DFT results

Crystal & Symmetry & Functional & C44 [GPa] & Poisson's ratio (Voigt–Reuss–Hill average) & Longitudinal wave velocity of the polycrystalline aggregate [km/s] & Polycrystalline transverse sound velocity [km/s] & Debye temperature from elastic constants [K] \\
\hline
CrHfN2 & P4/mmm & PET-OMat-S (machine-learned potential) & 92.01 & 0.256 & 6.197 & 3.547 & 534.3 \\